First-principles data

An O atom (bonded to 1 In and 3 Zn; 2.65 Å from the defect) at an O vacancy (charge +2; the missing O was bonded to 1 In and 3 Zn; nearest metals Zn at 1.8 Å, Zn at 2.4 Å, Zn at 2.5 Å, Zn at 2.9 Å and In at 3.2 Å) in amorphous In-Ga-Zn oxide (In:Ga:Zn = 5:1:6) was studied in r2SCAN meta-GGA (remark: not checked against measurements; a learned potential made the glass; without the cell's charged background, about 0.2 eV higher per unit of positive charge; with the core hole its sign may differ), where its initial-state ΔBE(O 1s) vs. the O mean in the defect-free film equals -0.28 eV and its initial-state O 1s core-level binding energy shift relative to the same atom in the defect-free structure equals -0.19 eV. An O atom (neighbours Zn at 1.99 Å (which has 4 O), Zn at 2.00 Å (4 O), Ga at 2.06 Å (5 O), In at 2.25 Å (5 O); 2.3 Å from the defect) at an O vacancy (charge +2; the missing O was bonded to 1 In, 1 Ga and 2 Zn; nearest metals Zn at 1.8 Å, Zn at 1.8 Å, Ga at 2.7 Å, In at 3.0 Å and Zn at 3.0 Å) in a-InGaZnO4 (cooling rate 3 K/ps) was studied in r2SCAN meta-GGA (remark: not checked against measurements; a learned potential made the glass; includes a lasting rearrangement of the glass; without the cell's charged background, about 0.2 eV higher per unit of positive charge; with the core hole its sign may differ), where its initial-state ΔBE(O 1s) vs. the O mean in the defect-free film equals 0.72 eV and its initial-state O 1s core-level binding energy shift relative to the same atom in the defect-free structure equals 1.01 eV. Within r2SCAN meta-GGA, an O atom (bonded to 3 In; 1.78 Å from the defect) at interstitial H (charge +1; as a hydroxyl; nearest metals In at 2.5 Å, In at 2.6 Å, In at 2.8 Å, In at 2.9 Å and In at 2.9 Å) in a-In-Ga-O (cation ratio In:Ga = 3:1) (remark: not checked against measurements; a learned potential made the glass; without the cell's charged background, about 0.2 eV higher per unit of positive charge; with the core hole its sign may differ) is found to have an initial-state ΔBE(O 1s) vs. the O mean in the defect-free film of 0.22 eV and an initial-state O 1s core-level binding energy shift relative to the same atom in the defect-free structure of 0.26 eV. Within r2SCAN meta-GGA, an O atom (bonded to 2 In, 1 Ga and 1 Zn; 3.42 Å from the defect) at an O vacancy (charge +2; the missing O was bonded to 1 In and 2 Ga; nearest metals Ga at 2.2 Å, In at 2.3 Å, Ga at 2.4 Å, Ga at 3.4 Å and Zn at 3.5 Å) in amorphous In-Ga-Zn-O (In:Ga:Zn = 2:3:1) (remark: not checked against measurements; a learned potential made the glass; without the cell's charged background, about 0.2 eV higher per unit of positive charge; with the core hole its sign may differ) is found to have an initial-state ΔBE(O 1s) vs. the O mean in the defect-free film of 0.52 eV and an initial-state O 1s core-level binding energy shift relative to the same atom in the defect-free structure of -0.03 eV. An O atom (bonded to 3 In; 1.88 Å from the defect) at interstitial H (charge +1; as a hydroxyl; nearest metals In at 2.6 Å, In at 2.7 Å, In at 2.9 Å, In at 3.0 Å and In at 3.2 Å) in a-In-Zn-O (cation ratio In:Zn = 5:1) was studied in r2SCAN meta-GGA (remark: not checked against measurements; a learned potential made the glass; without the cell's charged background, about 0.2 eV higher per unit of positive charge; with the core hole its sign may differ), where its initial-state ΔBE(O 1s) vs. the O mean in the defect-free film equals -0.08 eV and its initial-state O 1s core-level binding energy shift relative to the same atom in the defect-free structure equals 0.27 eV. Within r2SCAN meta-GGA, an O atom (bonded to 3 In and 1 Zn; 3.68 Å from the defect) at interstitial H (charge -1; as H on metal; nearest metals Ga at 1.7 Å, Zn at 1.7 Å, In at 3.0 Å, Ga at 3.0 Å and In at 3.2 Å) in amorphous In-Ga-Zn-O (In:Ga:Zn = 2:2:1) (remark: not checked against measurements; a learned potential made the glass; usually not the lowest form at this charge; includes a lasting rearrangement of the glass; without the cell's charged background, about 0.2 eV higher per unit of positive charge; with the core hole its sign may differ) is found to have an initial-state ΔBE(O 1s) vs. the O mean in the defect-free film of 0.01 eV and an initial-state O 1s core-level binding energy shift relative to the same atom in the defect-free structure of -0.24 eV. An O atom (bonded to 1 In, 1 Ga and 1 Zn; 3.14 Å from the defect) at an O vacancy holding one H (charge +1; as H on metal; the missing O was bonded to 1 In and 2 Ga; nearest metals Ga at 1.9 Å, Ga at 1.9 Å, In at 2.7 Å, Zn at 3.4 Å and In at 3.5 Å) in amorphous In-Ga-Zn-O (In:Ga:Zn = 1:3:2) was studied in r2SCAN meta-GGA (remark: not checked against measurements; a learned potential made the glass; without the cell's charged background, about 0.2 eV higher per unit of positive charge; with the core hole its sign may differ), where its initial-state ΔBE(O 1s) vs. the O mean in the defect-free film equals -0.08 eV and its initial-state O 1s core-level binding energy shift relative to the same atom in the defect-free structure equals 0.18 eV. Within r2SCAN meta-GGA, an O atom (bonded to 1 Ga and 2 Zn; 3.24 Å from the defect) at an O vacancy holding two H (charge 0; as two H on metals; the missing O was bonded to 1 Ga and 3 Zn; nearest metals Zn at 1.7 Å, Zn at 1.9 Å, Zn at 1.9 Å, Ga at 2.4 Å and In at 3.5 Å) in amorphous In-Ga-Zn-O (In:Ga:Zn = 1:2:1) (remark: not checked against measurements; a learned potential made the glass; includes a lasting rearrangement of the glass; with the core hole its sign may differ) is found to have an initial-state ΔBE(O 1s) vs. the O mean in the defect-free film of -0.55 eV and an initial-state O 1s core-level binding energy shift relative to the same atom in the defect-free structure of 0.08 eV. Within r2SCAN meta-GGA, an O atom (bonded to 1 In, 1 Ga and 2 Zn; 3.54 Å from the defect) at interstitial H (charge -1; as a hydroxyl; nearest metals Ga at 2.5 Å, In at 2.7 Å, In at 3.0 Å, In at 3.0 Å and In at 3.3 Å) in amorphous In-Ga-Zn-O (In:Ga:Zn = 3:1:1) (remark: not checked against measurements; a learned potential made the glass; it may ionize in a larger cell; metals trap two of the electrons, and in HSE06 such forms are almost never as stable as charge +1; includes a lasting rearrangement of the glass; without the cell's charged background, about 0.2 eV higher per unit of positive charge; with the core hole its sign may differ) is found to have an initial-state ΔBE(O 1s) vs. the O mean in the defect-free film of 0.54 eV and an initial-state O 1s core-level binding energy shift relative to the same atom in the defect-free structure of 0.07 eV. Within r2SCAN meta-GGA, an O atom (bonded to 1 Ga and 3 Zn; to 1 In, 1 Ga and 2 Zn without the defect; 2.79 Å from the defect) at an O vacancy (charge +2; the missing O was bonded to 1 In, 1 Ga and 1 Zn; nearest metals Ga at 1.9 Å, In at 2.1 Å, Zn at 2.3 Å, Zn at 3.2 Å and Zn at 3.3 Å) in amorphous In-Ga-Zn oxide (In:Ga:Zn = 1:1:4) (remark: not checked against measurements; a learned potential made the glass; includes a lasting rearrangement of the glass; without the cell's charged background, about 0.2 eV higher per unit of positive charge; with the core hole its sign may differ) is found to have an initial-state ΔBE(O 1s) vs. the O mean in the defect-free film of 0.12 eV and an initial-state O 1s core-level binding energy shift relative to the same atom in the defect-free structure of 0.41 eV. An O atom (bonded to 1 Ga and 2 Zn; 2.94 Å from the defect) at an O vacancy holding one H (charge -1; as H on metal; the missing O was bonded to 4 Zn; nearest metals Zn at 1.8 Å, Zn at 1.8 Å, Zn at 2.2 Å, Zn at 2.7 Å and Zn at 3.3 Å) in a-Ga-Zn-O (cation ratio Ga:Zn = 1:5) was studied in r2SCAN meta-GGA (remark: not checked against measurements; a learned potential made the glass; metals trap two of the electrons, and in HSE06 such forms are almost never as stable as charge +1; without the cell's charged background, about 0.2 eV higher per unit of positive charge; with the core hole its sign may differ), where its initial-state ΔBE(O 1s) vs. the O mean in the defect-free film equals -0.13 eV and its initial-state O 1s core-level binding energy shift relative to the same atom in the defect-free structure equals -0.03 eV. Within r2SCAN meta-GGA, an O atom (bonded to 2 In and 2 Zn; 3.92 Å from the defect) at an O vacancy holding one H (charge -1; as H on metal; the missing O was bonded to 2 Ga and 1 Zn; nearest metals In at 1.8 Å, Zn at 2.1 Å, Ga at 2.7 Å, In at 3.0 Å and Ga at 3.1 Å) in amorphous In-Ga-Zn-O (In:Ga:Zn = 1:1:2) (remark: not checked against measurements; a learned potential made the glass; it may ionize in a larger cell; metals trap two of the electrons, and in HSE06 such forms are almost never as stable as charge +1; without the cell's charged background, about 0.2 eV higher per unit of positive charge; with the core hole its sign may differ) is found to have an initial-state ΔBE(O 1s) vs. the O mean in the defect-free film of -0.29 eV and an initial-state O 1s core-level binding energy shift relative to the same atom in the defect-free structure of -0.42 eV. Within r2SCAN meta-GGA, an O atom (bonded to 2 In, 1 Ga and 1 Zn; 3.38 Å from the defect) at interstitial H (charge -1; as H on metal; nearest metals Zn at 1.8 Å, In at 2.0 Å, In at 2.1 Å, Zn at 3.2 Å and In at 3.3 Å) in amorphous In-Ga-Zn-O (In:Ga:Zn = 10:1:1) (remark: not checked against measurements; a learned potential made the glass; usually not the lowest form at this charge; without the cell's charged background, about 0.2 eV higher per unit of positive charge; with the core hole its sign may differ) is found to have an initial-state ΔBE(O 1s) vs. the O mean in the defect-free film of 0.11 eV and an initial-state O 1s core-level binding energy shift relative to the same atom in the defect-free structure of -0.01 eV. Within r2SCAN meta-GGA, an O atom (bonded to 3 Ga; 3.23 Å from the defect) at interstitial H (charge +1; as a hydroxyl; nearest metals Ga at 2.4 Å, Ga at 2.5 Å, Ga at 2.7 Å, Ga at 3.1 Å and Ga at 3.3 Å) in amorphous form of Ga2O3 (remark: not checked against measurements; a learned potential made the glass; includes a lasting rearrangement of the glass; without the cell's charged background, about 0.2 eV higher per unit of positive charge; with the core hole its sign may differ) is found to have an initial-state ΔBE(O 1s) vs. the O mean in the defect-free film of 0.58 eV and an initial-state O 1s core-level binding energy shift relative to the same atom in the defect-free structure of 0.54 eV. Within r2SCAN meta-GGA, an O atom (bonded to 3 Ga; 2.81 Å from the defect) at interstitial H (charge -1; as H on metal; nearest metals Ga at 1.5 Å, Ga at 2.5 Å, In at 2.5 Å, Ga at 3.0 Å and Ga at 3.2 Å) in a-In-Ga-O (cation ratio In:Ga = 1:5) (remark: not checked against measurements; a learned potential made the glass; usually not the lowest form at this charge; includes a lasting rearrangement of the glass; without the cell's charged background, about 0.2 eV higher per unit of positive charge; with the core hole its sign may differ) is found to have an initial-state ΔBE(O 1s) vs. the O mean in the defect-free film of -0.03 eV and an initial-state O 1s core-level binding energy shift relative to the same atom in the defect-free structure of 0.00 eV. Within r2SCAN meta-GGA, an O atom (bonded to 3 In; to 4 In without the defect; 3.86 Å from the defect) at interstitial H (charge -1; as a hydroxyl; nearest metals In at 2.6 Å, In at 2.7 Å, In at 2.8 Å, In at 2.8 Å and In at 3.1 Å) in amorphous form of In2O3 (remark: not checked against measurements; a learned potential made the glass; it may ionize in a larger cell; metals trap two of the electrons, and in HSE06 such forms are almost never as stable as charge +1; includes a lasting rearrangement of the glass; without the cell's charged background, about 0.2 eV higher per unit of positive charge; with the core hole its sign may differ) is found to have an initial-state ΔBE(O 1s) vs. the O mean in the defect-free film of -0.66 eV and an initial-state O 1s core-level binding energy shift relative to the same atom in the defect-free structure of -0.74 eV. An O atom (bonded to 2 In, 1 Ga and 1 Zn; 2.83 Å from the defect) at an O vacancy (charge +2; the missing O was bonded to 4 In; nearest metals In at 2.3 Å, In at 2.3 Å, In at 2.6 Å, In at 2.6 Å and In at 3.3 Å) in amorphous In-Ga-Zn-O (In:Ga:Zn = 4:2:3) was studied in r2SCAN meta-GGA (remark: not checked against measurements; a learned potential made the glass; without the cell's charged background, about 0.2 eV higher per unit of positive charge; with the core hole its sign may differ), where its initial-state ΔBE(O 1s) vs. the O mean in the defect-free film equals 0.12 eV and its initial-state O 1s core-level binding energy shift relative to the same atom in the defect-free structure equals 0.26 eV. Within r2SCAN meta-GGA, an O atom (bonded to 3 In and 1 Zn; 3.97 Å from the defect) at interstitial H (charge -1; as H on metal; nearest metals Zn at 1.6 Å, Zn at 1.7 Å, In at 2.7 Å, Zn at 2.7 Å and In at 2.8 Å) in amorphous In-Zn oxide (In:Zn = 1:3) (remark: not checked against measurements; a learned potential made the glass; usually not the lowest form at this charge; without the cell's charged background, about 0.2 eV higher per unit of positive charge; with the core hole its sign may differ) is found to have an initial-state ΔBE(O 1s) vs. the O mean in the defect-free film of -0.12 eV and an initial-state O 1s core-level binding energy shift relative to the same atom in the defect-free structure of 0.03 eV. An O atom (bonded to 2 In and 2 Zn; 2.74 Å from the defect) at an O vacancy holding one H (charge +1; as H on metal; the missing O was bonded to 3 In and 1 Zn; nearest metals Zn at 2.1 Å, In at 2.1 Å, In at 2.6 Å, In at 3.1 Å and In at 3.2 Å) in amorphous In-Zn oxide (In:Zn = 1:2) was studied in r2SCAN meta-GGA (remark: not checked against measurements; a learned potential made the glass; without the cell's charged background, about 0.2 eV higher per unit of positive charge; with the core hole its sign may differ), where its initial-state ΔBE(O 1s) vs. the O mean in the defect-free film equals 0.19 eV and its initial-state O 1s core-level binding energy shift relative to the same atom in the defect-free structure equals 0.07 eV. Within r2SCAN meta-GGA, an O atom (of a hydroxyl; neighbours Zn at 1.91 Å (which has 4 O), Zn at 1.97 Å (4 O), Zn at 2.12 Å (5 O); H at 1.007 Å; 1.01 Å from the defect) at interstitial H (charge -1; as a hydroxyl; nearest metals Zn at 2.5 Å, Zn at 2.6 Å, Zn at 2.6 Å, In at 2.9 Å and In at 2.9 Å) in amorphous In-Ga-Zn-O (In:Ga:Zn = 5:1:3) (remark: not checked against measurements; a learned potential made the glass; metals trap two of the electrons, and in HSE06 such forms are almost never as stable as charge +1; includes a lasting rearrangement of the glass; without the cell's charged background, about 0.2 eV higher per unit of positive charge; with the core hole its sign may differ) is found to have an initial-state ΔBE(O 1s) vs. the O mean in the defect-free film of 0.23 eV and an initial-state O 1s core-level binding energy shift relative to the same atom in the defect-free structure of -0.05 eV. Within r2SCAN meta-GGA, an O atom (bonded to 3 In and 1 Ga; 3.30 Å from the defect) at an O vacancy holding one H (charge +1; as H on metal; the missing O was bonded to 1 In and 2 Ga; nearest metals Ga at 1.8 Å, Ga at 2.2 Å, In at 2.5 Å, Ga at 2.8 Å and In at 3.6 Å) in a-In-Ga-O (cation ratio In:Ga = 1:1) (remark: not checked against measurements; a learned potential made the glass; without the cell's charged background, about 0.2 eV higher per unit of positive charge; with the core hole its sign may differ) is found to have an initial-state ΔBE(O 1s) vs. the O mean in the defect-free film of -0.36 eV and an initial-state O 1s core-level binding energy shift relative to the same atom in the defect-free structure of -0.03 eV. An O atom (bonded to 2 Ga and 1 Zn; 3.33 Å from the defect) at an O vacancy holding one H (charge +1; as H on metal; the missing O was bonded to 1 Ga and 3 Zn; nearest metals Zn at 1.7 Å, Zn at 1.8 Å, Zn at 2.6 Å, Ga at 3.2 Å and Ga at 3.2 Å) in a-Ga-Zn-O (cation ratio Ga:Zn = 1:1) was studied in r2SCAN meta-GGA (remark: not checked against measurements; a learned potential made the glass; includes a lasting rearrangement of the glass; without the cell's charged background, about 0.2 eV higher per unit of positive charge; with the core hole its sign may differ), where its initial-state ΔBE(O 1s) vs. the O mean in the defect-free film equals 0.34 eV and its initial-state O 1s core-level binding energy shift relative to the same atom in the defect-free structure equals 0.32 eV. An O atom (bonded to 2 In and 1 Zn; 3.09 Å from the defect) at an O vacancy (charge 0; the missing O was bonded to 1 In and 3 Zn; nearest metals Zn at 1.5 Å, Zn at 1.6 Å, In at 2.0 Å, Zn at 3.1 Å and Ga at 3.6 Å) in amorphous In-Ga-Zn-O (In:Ga:Zn = 2:1:2) was studied in r2SCAN meta-GGA (remark: not checked against measurements; a learned potential made the glass; with the core hole its sign may differ), where its initial-state ΔBE(O 1s) vs. the O mean in the defect-free film equals -0.38 eV and its initial-state O 1s core-level binding energy shift relative to the same atom in the defect-free structure equals -0.17 eV. An O atom (bonded to 2 In, 1 Ga and 1 Zn; 2.43 Å from the defect) at an O vacancy (charge 0; the missing O was bonded to 2 In and 2 Ga; nearest metals In at 1.9 Å, Ga at 2.2 Å, In at 2.3 Å, Ga at 2.4 Å and In at 2.9 Å) in amorphous In-Ga-Zn-O (In:Ga:Zn = 3:2:1) was studied in r2SCAN meta-GGA (remark: not checked against measurements; a learned potential made the glass; with the core hole its sign may differ), where its initial-state ΔBE(O 1s) vs. the O mean in the defect-free film equals 0.59 eV and its initial-state O 1s core-level binding energy shift relative to the same atom in the defect-free structure equals 0.33 eV.